the reaction TiCpCl2* + AlH(CH3)2Cl* → Ti(CH3)CpCl2* + AlH(CH3)Cl* on Al-terminated γ-TiAl(110) was studied in rev-vdW-DF2 (remark: this method puts whole depositions too far uphill; a bond is so stretched that an adsorbate may be little more than its pieces), where its reaction energy E_rxn, non-interacting separate adsorbates equals 0.59 eV.